Simulation summary

At the HSE06 (partly with r2SCAN force constants) + T-matrix and Boltzmann transport level, Li on C's site in 4H-SiC [P63mc] (4H polytype, quasi-cubic (k) C site, charge +3, Li relaxed off the site, like an interstitial beside a vacancy, no free-carrier scattering, 1e20 defects/cm³) (remark: the same calculation in r2SCAN missed its lab check on dopants that give free carriers; the defect's scattering is probably a little low; from a small supercell, whose images affect the defect strongly) shows an average defect scattering rate of 2 THz phonons from the force-constant difference alone of 0.64 ns⁻¹, an average defect scattering rate of 3 THz phonons from the force-constant difference alone of 84 ns⁻¹, an average defect scattering rate of 4 THz phonons from the force-constant difference alone of 29 ns⁻¹, an average defect scattering rate of 6 THz phonons from the force-constant difference alone of 180 ns⁻¹, an average defect scattering rate of 8 THz phonons from the force-constant difference alone of 120 ns⁻¹ and an average defect scattering rate of 12 THz phonons from the force-constant difference alone of 150 ns⁻¹. According to DFT-PBEsol, pseudomorphic Pd on Ir(100) (remark: the same calculation in r2SCAN+rVV10 missed its lab check on wetting) has a layer 1 addition energy per atom, relative to the equilibrium bulk metal (negative: wets) of -0.56 eV, a ΔE$_f$ (ML 2) per atom vs. unstrained bulk metal of -0.02 eV, a ΔE$_f$ (ML 3) per atom vs. unstrained bulk metal of 0.06 eV, an excess surface energy of the monolayer-covered substrate over the bare substrate, bulk-metal reference of -1.23 J m-2, an E$_b$ per atom at 1 ML vs. free atoms (positive = bound) of 5.01 eV and a first-monolayer subsurface energy relative to the surface overlayer, per atom (negative if burial is favoured) of 0.99 eV. At the DFT-r2SCAN level, V_O defect in amorphous In-Ga-Zn oxide, In/Ga/Zn = 2/1/2 (mean over O sites bonded to 1 Ga + 3 Zn) (remark: a learned potential made the glass; not checked against measurements) shows an energy referenced to the average over O sites, charge +2 of -0.23 eV. At the rev-vdW-DF2 level, pseudomorphic Mo on Ir(100) (remark: the same calculation in r2SCAN+rVV10 missed its lab check on wetting) shows a layer 1 addition energy per atom, relative to the equilibrium bulk metal (negative: wets) of -0.01 eV, a ΔE$_f$ (ML 2) per atom vs. unstrained bulk metal of 0.04 eV, a ΔE$_f$ (ML 3) per atom vs. unstrained bulk metal of 0.42 eV, an excess surface energy of the monolayer-covered substrate over the bare substrate, bulk-metal reference of -0.03 J m-2, an E$_b$ per atom at 1 ML vs. free atoms (positive = bound) of 6.77 eV and a first-monolayer subsurface energy relative to the surface overlayer, per atom (negative if burial is favoured) of -0.86 eV. At the rev-vdW-DF2 level, iodine transfer from adsorbed SiI$_3$OH to the Si-terminated (10$\bar{1}$1) surface of hexagonal MoSi$_2$ to form adsorbed SiI$_2$OH shows a d(Si–I) at the transition state for the bond being cleaved of 2.62 Å, a ν$_{imag}$ of the transition state (magnitude, slab frozen) of 43 cm⁻¹, a net atomic Bader charges summed over the adsorbate in the transition state of -0.20 e and a change in forward activation energy on including zero-point energy of -0.01 eV. At the HSE06 ΔSCF on r2SCAN geometries level, a Zn atom (neighbours O at 1.92, 1.97, 1.97 and 1.97 Å; nearest metal Zn at 2.98 Å) in amorphous InGaZnO4 (cooled at 270 K/ps) (defect-free, quenched sample 2) (remark: not checked against measurements; a learned potential made the glass) shows a Zn 2p core-level shift (CLS) from the mean Zn binding energy in the pristine film of -0.49 eV. According to B2GP-PLYP-D3(BJ)//ωB97X-D3(BJ), C$_2$N$_2$ → CN + CN (gas phase) (parent molecule: cyanogen) (remark: not checked against measurements) has a bond dissociation energy (BDE) at 0 K of 6.27 eV. At the r2SCAN+rVV10 level, Co(CO)$_3$(NO) on an initially clean (110) surface of NiAl (coverage 1.08 per nm², intact) shows a largest Δd(Co-N) on adsorption of 0.232 Å and a largest Δd(Co-C) on adsorption of 0.154 Å. At the r2SCAN+rVV10 level, the band of the bend of OH bonded to two Hf (the highest in wavenumber of 4 such; one mode per cell) at the reacting site after the step O-H* + SiMe3(NMe2) → O-SiMe3* + HNMe2 on hydroxylated monoclinic HfO2(-111), with 2.3 terminal OH and 2.3 bridging OH per nm² (1.3 nm² cell) (remark: not checked against measurements; the product may have lower forms) shows a surface-normal component of the infrared intensity per cell of 1.8 km/mol. According to r2SCAN-D4//PBE0-D3(BJ), the gas-phase reaction Ti(NEtMe)4 + H2 → TiH(NEtMe)3 + HNEtMe (remark: not checked against measurements) has an apparent enthalpy barrier of the single step at 298 K, relative to infinitely separated reactants of 107.9 kJ/mol. At the harmonic transition-state theory on r2SCAN+rVV10//rev-vdW-DF2 level, the RuH(PF$_3$)$_2$_ads → Ru(PF$_3$)$_2$_ads + H_ads step on the Ru/Si-terminated surface of CsCl-type RuSi(110) (remark: the same calculation in rev-vdW-DF2 missed its lab check on barriers) shows a log₁₀ of the forward rate constant k$_f$ (s⁻¹) at 200 °C of 6.6, a log₁₀ of the forward rate constant k$_f$ (s⁻¹) at 300 °C of 7.8, a log₁₀ of the forward rate constant k$_f$ (s⁻¹) at 400 °C of 8.6 and a log10 of the reverse rate constant in s⁻¹ at 300 °C, per site at unit coverages of 9.9. According to ωB97M-V/SMD//B3LYP-D4, HF$_2$⁻-induced splitting of SiF$_3$-SnH$_3$ (SiGeSn model cluster) at its Si–Sn bond under aqueous conditions (3 further explicit waters, etchant at 1 mol/L, associative path) (remark: this method missed its lab check) has a ΔG$_{RC}$ relative to isolated reactants (T = 25 °C) of 17.3 kJ/mol, a G$_{rel}$ of the 1st intermediate (adduct, T = 25 °C, referenced to separated reactants) of -11.2 kJ/mol, a ΔG‡ of TS2 (Si–F bond making with H transfer, 25 °C) measured from the separated reactants of 1.2 kJ/mol, a relative free energy at 25 °C of the adduct formed as the second intermediate, with the sum of the isolated reactants set to zero of -18.9 kJ/mol, a Gibbs free energy of TS3 (Si-Sn bond cleavage) relative to the separated reactants at 25 °C of -9.7 kJ/mol and an INT3 free energy at 25 °C referenced to infinitely separated reactants (after bond scission, with a new group on the reaction center) of -24.2 kJ/mol. At the scalar-relativistic r2SCAN level, an isolated system of one neutral chlorine atom and one neutral barium atom (lowest electronic state found) shows a HOMO eigenvalue at an interatomic distance of 0.25 Å of -3.57 eV, a HOMO eigenvalue at an interatomic distance of 0.3 Å of -3.85 eV, a HOMO eigenvalue at an interatomic distance of 0.35 Å of -3.81 eV, a HOMO eigenvalue at an interatomic distance of 0.4 Å of -3.80 eV, a HOMO eigenvalue at an interatomic distance of 0.45 Å of -4.58 eV and a HOMO eigenvalue at an interatomic distance of 0.5 Å of -4.00 eV. According to PBE0-D3(BJ)//ωB97X-D3(BJ), the gas-phase ion-pair formation e⁻ + Ru(CO)3(thf) → Ru(CO)2(thf)⁻ + CO⁺ + e⁻ (thf: tetrahydrofuran) (remark: not checked against measurements) has a thermochemical reaction threshold ΔE(0 K) of 15.12 eV. At the transition-state theory on HSE06-D3(BJ)//r2SCAN+rVV10 level, the reaction O-SiMe2(NMe2)* + H2O2 → O-SiMe(NMe2)(OMe)* + H2O (oxidant's insertion; following O-H* + SiMe2(NMe2)2 → O-SiMe2(NMe2)* + HNMe2; the grafted Si is bonded to one O of the surface) on alpha-cristobalite SiO$_2$ (101) surface, single silanol coverage 4.9 /nm² (1.63 nm² cell) (remark: not checked against measurements; a structure isn't fully relaxed) shows a log10 of the surface reaction rate constant in s⁻¹, starting from the adsorbed state, at 300 °C of -7.7 and a log10 of the surface reaction rate constant in s⁻¹, starting from the adsorbed state, at 400 °C of -4.6. According to DFT-r2SCAN, an In atom (bonded to 6 O; 3.63 Å from the defect) at an O vacancy (charge +2; the missing O was bonded to 3 In and 1 Zn; nearest metals Zn at 2.5 Å, In at 2.6 Å, In at 2.7 Å, In at 2.7 Å and In at 3.0 Å) in amorphous In-Zn mixed oxide with a molar In-to-Zn ratio of 5:1 (remark: such values missed their lab check, which had only other elements; a learned potential made the glass; the sign means little, as η is near 1) has an indium-115 quadrupolar coupling C_Q of -220 MHz and an EFG asymmetry parameter η of 0.99.